At the r2SCAN+rVV10 level, Bi4SiY5 in I4/m, #87 shows a ΔE_f of -1.01 eV atom⁻¹.
At the r2SCAN meta-GGA level, GaNiRuSc in F-43m, #216 shows a wavelength of the reflectance dip of 540 nm and a reflectivity at the dip wavelength of 42 %.
According to r2SCAN meta-GGA, CuIr8Y3 in R3m, #160 has an Y 4d partial density of states at the Fermi level per eV per Y atom of 0.22, an Ir 5d partial density of states at the Fermi level per eV per Ir atom of 1.07 and a Cu 3d partial density of states at the Fermi level per eV per Cu atom of 0.13.
At the r2SCAN meta-GGA level, La4NiZn in F-43m, #216 shows an absolute value of eQV_zz/h at the zinc nucleus of 1.11 MHz and a position of the highest-frequency peak in the zinc NQR spectrum of 0.332 MHz.
According to r2SCAN meta-GGA, SnZnZr6 in Pm-3, #200 has a ΔE_f of -0.25 eV atom⁻¹.
At the r2SCAN+rVV10 level, Ba12InPt5 in C2/m, #12 shows an electron occupation of the 5p subshell per indium atom of 3.1 and an E_F-referenced center of mass of the occupied In 5p partial DOS of -0.79 eV.
According to r2SCAN meta-GGA, Rh6Ti5Zr in Cmmm, #65 has a mean Bader atomic volume of zirconium of 13.4 Å³, a mean Bader atomic volume of titanium of 9.8 Å³ and a mean Bader atomic volume of rhodium of 20.2 Å³.
At the r2SCAN meta-GGA level, Cu3F9K in Amm2, #38 shows an electron occupation of the 3p subshell per potassium atom of 6.0, an E_F-referenced center of mass of the occupied K 3p partial DOS of -11.80 eV, an electron occupation of the 3d subshell per copper atom of 8.8, an E_F-referenced center of mass of the occupied Cu 3d partial DOS of -3.72 eV, an electron occupation of the 2p subshell per fluorine atom of 5.7 and an E_F-referenced center of mass of the occupied F 2p partial DOS of -3.59 eV.
At the r2SCAN meta-GGA level, eta-Cu2In in P63/mmc, #194 shows a R(450 nm) of 70 %, a R(550 nm) of 71 %, a R(633 nm) of 65 % and a R(650 nm) of 64 %.
According to r2SCAN+rVV10, Ac2HfRb2Se6 in C2/m, #12 has an average Bader charge of Rb of 0.81 e, an average Bader charge of Ac of 1.99 e, an average Bader charge of Hf of 2.15 e and an average Bader charge of Se of -1.29 e.
According to r2SCAN meta-GGA, As4Ba2Fe2OTi2 in I4/mmm, #139 has a mass per unit volume of 5.81 g cm⁻³.
At the r2SCAN+rVV10 level, I2Te2Th in C2/m, #12 shows a hole effective mass at 32° from the a* axis of 0.70 m_e, a hole effective mass at 32° from the c axis of 1.6 m_e and a hole eff. mass (b direction) of 40 m_e.
At the r2SCAN meta-GGA level, Ba4CuSi20Zn2 in Ama2, #40 shows a Ba 5d partial density of states at the Fermi level per eV per Ba atom of 0.29, a Cu 3d partial density of states at the Fermi level per eV per Cu atom of 0.053, a Zn 3d partial density of states at the Fermi level per eV per Zn atom of 0.007 and a Si 3p partial density of states at the Fermi level per eV per Si atom of 0.13.
According to r2SCAN meta-GGA, AgRh2Y4 in R-3m, #166 has a volume-normalised absorption cross-section of a small spherical particle in water over 400–700 nm of 22 μm²/μm³ and a volume-normalised absorption cross-section of a small spherical particle in water over 700–1350 nm of 7.0 μm²/μm³.
At the r2SCAN meta-GGA level, Ca4InSn3 in Pmm2 shows a computed bandgap energy of 0.00 eV.
At the r2SCAN+rVV10 level, GaLa6Sb2 in P-62m, #189 shows a net magnetization of 0.25 T and a P(E_F) of -25 %.
According to r2SCAN+U, F13Mo2Na5 in C2/m, #12 has a d_NN(Mo–F) of 2.00 Å and a d_NN(Na–F) of 2.28 Å.
At the r2SCAN+rVV10 level, HgO8Re2 in P-3, #147 shows a computed min. direct gap (incl. SOC) of 3.38 eV.
According to r2SCAN meta-GGA, IrNbTiW in F-43m, #216 has a Drude plasma frequency of 3.45 eV, an rms band velocity at the Fermi level of 5.20 ×10⁵ m/s and a ρλ of 23.6 ×10⁻¹⁶ Ω m².
According to r2SCAN meta-GGA, MnO2Se2Y2 in Cmc21, #36 has a ΔE_f of -2.65 eV atom⁻¹.
According to r2SCAN meta-GGA, Fe2Hf3Rh in P4/mmm, #123 has a C11 of 280 GPa, a C12 of 113 GPa, a C13 of 111 GPa, a C33 of 273 GPa, a C44 of 64.1 GPa and a C66 of 70.7 GPa.
At the r2SCAN meta-GGA level, GeRhSe in P21, #4 shows a m_e* at 3° from c of 0.47 m_e, an electron effective mass at 3° from the normal to the bc plane of 1.3 m_e and an electron effective mass along [010] of 3.3 m_e.
According to r2SCAN+rVV10, Br3Lu2N in C2/m, #12 has a ΔE_f of -2.05 eV atom⁻¹.
At the r2SCAN+rVV10 level, Bi2Cs3Na2Rb in P3m1, #156 shows an electron occupation of the 5p subshell per cesium atom of 6.0, a Cs 5p-band center vs. VBM (occupied states) of -9.66 eV, an electron occupation of the 4p subshell per rubidium atom of 6.0, a Rb 4p-band center vs. VBM (occupied states) of -12.33 eV, an electron occupation of the 6s subshell per bismuth atom of 1.8 and a Bi 6s-band center vs. VBM (occupied states) of -8.96 eV.
According to r2SCAN+rVV10, Cl6Fr2Ru in Fm-3m, #225 has a formation energy relative to the convex hull of 0.0 meV atom⁻¹ and a mass per unit volume of 4.65 g cm⁻³.
At the r2SCAN+rVV10 level, C5H7NO in P21/c shows an electron effective mass m_n* (density of states) of 4.1 m_e, a 300 K effective density of conduction-band states N_C of 2.1e+20 cm^-3, an energy offset of the second conduction band from the first of 0.00 eV, an effective hole mass of 4.8 m_e, a m_dh* of 5.8 m_e and an effective density of states for holes at room temperature of 3.5e+20 cm^-3.
According to r2SCAN meta-GGA, RuY3Zn2 in Cmmm, #65 has an electric field gradient (EFG) V_zz at ruthenium nuclei of -0.76 ×10²¹ V/m², a η_Q(Ru) of 0.03, an absolute value of eQV_zz/h at the ruthenium nucleus of 8.49 MHz and a position of the highest-frequency peak in the ruthenium NQR spectrum of 2.55 MHz.
According to r2SCAN meta-GGA, AmO6Ra2Yb in Fm-3m, #225 has a net spin moment of 0.10 μB/atom.
At the r2SCAN meta-GGA level, Y2Ir4ZnGe3 in P-4m2 shows an Y 4d partial density of states at the Fermi level per eV per Y atom of 0.80, an Ir 5d partial density of states at the Fermi level per eV per Ir atom of 0.47, a Zn 3d partial density of states at the Fermi level per eV per Zn atom of 0.020, a Ge 4s partial density of states at the Fermi level per eV per Ge atom of 0.047 and a Ge 4p partial density of states at the Fermi level per eV per Ge atom of 0.46.
At the r2SCAN meta-GGA level, V5FeIr4 in P4/mmm shows a net magnetization of 0.005 T and a P(E_F) of 15 %.
According to r2SCAN + SOC, CaF6Na2Pb in R3, #146 has a SOC-induced valence-band spin splitting of 2 meV, a conduction band spin-splitting energy of 30 meV and a k-linear conduction-band spin-splitting coefficient of 0.26 eV Å.
According to HSE06 hybrid DFT, BaClFMnO4P in P21/c, #14 has a computed bandgap energy of 2.57 eV.